Simulation summary

Within r²SCAN+rVV10, a gain peak (mostly the scissor of NH2 bonded to Si) in the infrared difference spectrum (after less before, reacting groups only, field normal to the surface, 20 cm-1 line width) of the step N-H* + MoO2Cl2 → N-MoO2Cl* + HCl on (NH2 + H)/Si(100)-(2×1) with one pair on every dimer and all pairs oriented alike along the row (supercell cross-section 1.2 nm²) (remark: the product may have lower forms) is found to have a harmonic wavenumber of 1547 cm-1.